## V_O–2H complex near the HfO2/Ge(001) interface, 0.4 Å inside the amorphous HfO2 layer from interface 1, the top (001) Ge face
HISS results
remark: one site in one model; one charge is only metastable; the passivant doesn't stay bonded at the defect; includes a wider rearrangement of the stack; the same calculation in HSE06 missed its lab check
(+2/+1) charge transition level above the Ge VBM: 1.23 eV

## N_Ge near the GeO2/Ge(001) interface, Ge side of interface 1, d = 4.0 Å
HISS results
remark: one site in one model; the same calculation in HSE06 missed its lab check
(0/-1) charge transition level above the Ge VBM: 0.26 eV

## interstitial hydrogen near the interface between Al2O3 and Ge(001), depth 3.9 Å in Ge at interface 1 (top (001) Ge face against Al2O3), bonded to 2 Ge in charge state +1 and to 1 Ge in charge state -1
HISS results
remark: one site in one model; a metastable level in HSE06; the same calculation in HSE06 missed its lab check
(+1/0) charge transition level above the Ge VBM: 0.60 eV
(0/-1) charge transition level above the Ge VBM: 0.59 eV

## a Ge vacancy near the interface of pseudomorphic Ge on Si(001), 3.6 Å into the Ge from interface 1, at a site bonded to 4 Ge
DFT-r2SCAN results
remark: one site in one model; one charge is only metastable; the same calculation in HSE06 missed its lab check
(0/-1) charge transition level above the Ge VBM: -0.13 eV